Calculated properties

formula	space group	theory	result
Nb3V2Si3	P63/mcm	r²SCAN	imaginary part of the dielectric constant due to interband transitions at 0.5 eV 88; imaginary part of the dielectric constant due to interband transitions at 0.75 eV 59; imaginary part of the dielectric constant due to interband transitions at 1 eV 41; imaginary part of the dielectric constant due to interband transitions at 1.25 eV 31; imaginary part of the dielectric constant due to interband transitions at 1.5 eV 25; imaginary part of the dielectric constant due to interband transitions at 2 eV 23
Pd3Cu3Ag	P63/m	r²SCAN	imaginary part of the dielectric constant due to interband transitions at 3 eV 11; imaginary part of the dielectric constant due to interband transitions at 5 eV 5.4
Ti2IrPdCu2Al2	#115	r²SCAN	imaginary part of the dielectric constant due to interband transitions at 0.5 eV 11; imaginary part of the dielectric constant due to interband transitions at 0.75 eV 7.2; imaginary part of the dielectric constant due to interband transitions at 1 eV 39; imaginary part of the dielectric constant due to interband transitions at 1.25 eV 29; imaginary part of the dielectric constant due to interband transitions at 1.5 eV 26; imaginary part of the dielectric constant due to interband transitions at 2 eV 20
ScAl3	#194	r²SCAN	imaginary part of the dielectric constant due to interband transitions at 0.5 eV 62; imaginary part of the dielectric constant due to interband transitions at 0.75 eV 56; imaginary part of the dielectric constant due to interband transitions at 1 eV 39; imaginary part of the dielectric constant due to interband transitions at 1.25 eV 32; imaginary part of the dielectric constant due to interband transitions at 1.5 eV 28; imaginary part of the dielectric constant due to interband transitions at 2 eV 30
YAuPb	#216	r²SCAN	imaginary part of the dielectric constant due to interband transitions at 3 eV 13; imaginary part of the dielectric constant due to interband transitions at 5 eV 6.9
PdAu2Te4	#74	r2SCAN+rVV10	imaginary part of the dielectric constant due to interband transitions at 3 eV 8.3; imaginary part of the dielectric constant due to interband transitions at 5 eV 7.4
SrMg6Zn2	P4/mmm	r²SCAN	imaginary part of the dielectric constant due to interband transitions at 3 eV 3.4; imaginary part of the dielectric constant due to interband transitions at 5 eV 1.2
Zn3Al	#123	r²SCAN	imaginary part of the dielectric constant due to interband transitions at 3 eV 11; imaginary part of the dielectric constant due to interband transitions at 5 eV 1.5
Fe3Pd2Pt	#65	r²SCAN	imaginary part of the dielectric constant due to interband transitions at 0.5 eV 25; imaginary part of the dielectric constant due to interband transitions at 0.75 eV 12; imaginary part of the dielectric constant due to interband transitions at 1 eV 14; imaginary part of the dielectric constant due to interband transitions at 1.25 eV 20; imaginary part of the dielectric constant due to interband transitions at 1.5 eV 29; imaginary part of the dielectric constant due to interband transitions at 2 eV 24
LiPd6Pt	#225	r²SCAN	imaginary part of the dielectric constant due to interband transitions at 0.5 eV 156; imaginary part of the dielectric constant due to interband transitions at 0.75 eV 71; imaginary part of the dielectric constant due to interband transitions at 1 eV 48; imaginary part of the dielectric constant due to interband transitions at 1.25 eV 38; imaginary part of the dielectric constant due to interband transitions at 1.5 eV 22; imaginary part of the dielectric constant due to interband transitions at 2 eV 12
LaAg2Zn3	#191	r²SCAN	imaginary part of the dielectric constant due to interband transitions at 0.5 eV 70; imaginary part of the dielectric constant due to interband transitions at 0.75 eV 55; imaginary part of the dielectric constant due to interband transitions at 1 eV 31; imaginary part of the dielectric constant due to interband transitions at 1.25 eV 23; imaginary part of the dielectric constant due to interband transitions at 1.5 eV 20; imaginary part of the dielectric constant due to interband transitions at 2 eV 19
Ti5Te	P-62m	r²SCAN	imaginary part of the dielectric constant due to interband transitions at 0.5 eV 53; imaginary part of the dielectric constant due to interband transitions at 0.75 eV 53; imaginary part of the dielectric constant due to interband transitions at 1 eV 46; imaginary part of the dielectric constant due to interband transitions at 1.25 eV 32; imaginary part of the dielectric constant due to interband transitions at 1.5 eV 25; imaginary part of the dielectric constant due to interband transitions at 2 eV 32
Th2Fe17	R-3m	r²SCAN	imaginary part of the dielectric constant due to interband transitions at 3 eV 18; imaginary part of the dielectric constant due to interband transitions at 5 eV 7.3
La4ZnSe3	#139	r2SCAN+rVV10	imaginary part of the dielectric constant due to interband transitions at 0.5 eV 42; imaginary part of the dielectric constant due to interband transitions at 0.75 eV 26; imaginary part of the dielectric constant due to interband transitions at 1 eV 22; imaginary part of the dielectric constant due to interband transitions at 1.25 eV 17; imaginary part of the dielectric constant due to interband transitions at 1.5 eV 13; imaginary part of the dielectric constant due to interband transitions at 2 eV 7.6
Ca5Cu2Sn5	#71	r²SCAN	imaginary part of the dielectric constant due to interband transitions at 0.5 eV 37; imaginary part of the dielectric constant due to interband transitions at 0.75 eV 24; imaginary part of the dielectric constant due to interband transitions at 1 eV 24; imaginary part of the dielectric constant due to interband transitions at 1.25 eV 17; imaginary part of the dielectric constant due to interband transitions at 1.5 eV 11; imaginary part of the dielectric constant due to interband transitions at 2 eV 14
NiGe2	#64	r²SCAN	imaginary part of the dielectric constant due to interband transitions at 3 eV 20; imaginary part of the dielectric constant due to interband transitions at 5 eV 12
ordered Sr2.5Ca0.5Bi2	#12	r2SCAN+rVV10	imaginary part of the dielectric constant due to interband transitions at 0.5 eV 1.9; imaginary part of the dielectric constant due to interband transitions at 0.75 eV 1.3; imaginary part of the dielectric constant due to interband transitions at 1 eV 1.6; imaginary part of the dielectric constant due to interband transitions at 1.25 eV 2.1; imaginary part of the dielectric constant due to interband transitions at 1.5 eV 2.6; imaginary part of the dielectric constant due to interband transitions at 2 eV 7.9
Nb2Ru4Zn3	#164	r²SCAN	imaginary part of the dielectric constant due to interband transitions at 0.5 eV 25; imaginary part of the dielectric constant due to interband transitions at 0.75 eV 27; imaginary part of the dielectric constant due to interband transitions at 1 eV 38; imaginary part of the dielectric constant due to interband transitions at 1.25 eV 34; imaginary part of the dielectric constant due to interband transitions at 1.5 eV 29; imaginary part of the dielectric constant due to interband transitions at 2 eV 39
Sc2Zn16Al	#160	r²SCAN	imaginary part of the dielectric constant due to interband transitions at 3 eV 26; imaginary part of the dielectric constant due to interband transitions at 5 eV 5.0
Ca2PdZn7	#115	r²SCAN	imaginary part of the dielectric constant due to interband transitions at 0.5 eV 133; imaginary part of the dielectric constant due to interband transitions at 0.75 eV 59; imaginary part of the dielectric constant due to interband transitions at 1 eV 35; imaginary part of the dielectric constant due to interband transitions at 1.25 eV 26; imaginary part of the dielectric constant due to interband transitions at 1.5 eV 21; imaginary part of the dielectric constant due to interband transitions at 2 eV 7.9
ordered Ba0.5Sr0.5Pd5	#47	r²SCAN	imaginary part of the dielectric constant due to interband transitions at 3 eV 9.5; imaginary part of the dielectric constant due to interband transitions at 5 eV 5.1
AgZn3	#194	r²SCAN	imaginary part of the dielectric constant due to interband transitions at 0.5 eV 26; imaginary part of the dielectric constant due to interband transitions at 0.75 eV 9.0; imaginary part of the dielectric constant due to interband transitions at 1 eV 7.8; imaginary part of the dielectric constant due to interband transitions at 1.25 eV 6.4; imaginary part of the dielectric constant due to interband transitions at 1.5 eV 5.6; imaginary part of the dielectric constant due to interband transitions at 2 eV 26
SrRu2GeP	#107	r²SCAN	imaginary part of the dielectric constant due to interband transitions at 0.5 eV 17; imaginary part of the dielectric constant due to interband transitions at 0.75 eV 11; imaginary part of the dielectric constant due to interband transitions at 1 eV 11; imaginary part of the dielectric constant due to interband transitions at 1.25 eV 11; imaginary part of the dielectric constant due to interband transitions at 1.5 eV 16; imaginary part of the dielectric constant due to interband transitions at 2 eV 12
Ca5YIn6	#71	r²SCAN	imaginary part of the dielectric constant due to interband transitions at 3 eV 8.4; imaginary part of the dielectric constant due to interband transitions at 5 eV 5.5
Sr2IrSi3	#69	r²SCAN	imaginary part of the dielectric constant due to interband transitions at 3 eV 11; imaginary part of the dielectric constant due to interband transitions at 5 eV 4.8
MgIn2Al	#119	r²SCAN	imaginary part of the dielectric constant due to interband transitions at 0.5 eV 111; imaginary part of the dielectric constant due to interband transitions at 0.75 eV 77; imaginary part of the dielectric constant due to interband transitions at 1 eV 85; imaginary part of the dielectric constant due to interband transitions at 1.25 eV 60; imaginary part of the dielectric constant due to interband transitions at 1.5 eV 51; imaginary part of the dielectric constant due to interband transitions at 2 eV 17
ErRhSi	#62	r²SCAN	imaginary part of the dielectric constant due to interband transitions at 0.5 eV 36; imaginary part of the dielectric constant due to interband transitions at 0.75 eV 33; imaginary part of the dielectric constant due to interband transitions at 1 eV 32; imaginary part of the dielectric constant due to interband transitions at 1.25 eV 23; imaginary part of the dielectric constant due to interband transitions at 1.5 eV 18; imaginary part of the dielectric constant due to interband transitions at 2 eV 13
YBi2	#140	r2SCAN+rVV10	imaginary part of the dielectric constant due to interband transitions at 3 eV 16; imaginary part of the dielectric constant due to interband transitions at 5 eV 8.4
Sc3Sb2Se	#71	r²SCAN	imaginary part of the dielectric constant due to interband transitions at 0.5 eV 6.9; imaginary part of the dielectric constant due to interband transitions at 0.75 eV 4.9; imaginary part of the dielectric constant due to interband transitions at 1 eV 6.7; imaginary part of the dielectric constant due to interband transitions at 1.25 eV 8.2; imaginary part of the dielectric constant due to interband transitions at 1.5 eV 9.3; imaginary part of the dielectric constant due to interband transitions at 2 eV 11
Ag2Au3Ge	P21/m	r²SCAN	imaginary part of the dielectric constant due to interband transitions at 0.5 eV 83; imaginary part of the dielectric constant due to interband transitions at 0.75 eV 43; imaginary part of the dielectric constant due to interband transitions at 1 eV 34; imaginary part of the dielectric constant due to interband transitions at 1.25 eV 31; imaginary part of the dielectric constant due to interband transitions at 1.5 eV 30; imaginary part of the dielectric constant due to interband transitions at 2 eV 26
ordered Hf0.5Ti1.5N	#38	r²SCAN	imaginary part of the dielectric constant due to interband transitions at 3 eV 13; imaginary part of the dielectric constant due to interband transitions at 5 eV 9.1
Ba2Pd4AuSb3	#115	r²SCAN	imaginary part of the dielectric constant due to interband transitions at 0.5 eV 45; imaginary part of the dielectric constant due to interband transitions at 0.75 eV 33; imaginary part of the dielectric constant due to interband transitions at 1 eV 22; imaginary part of the dielectric constant due to interband transitions at 1.25 eV 14; imaginary part of the dielectric constant due to interband transitions at 1.5 eV 12; imaginary part of the dielectric constant due to interband transitions at 2 eV 10